Calculated properties

SCAN run on RbKMgSnTe₄ [I222, #23] (remark: doubtful: it includes the strain energy of another functional's geometry) finished: alloy formation enthalpy from the I4̄2m parent compounds K₂MgSnTe₄ and Rb₂MgSnTe₄ = 2.270 meV per atom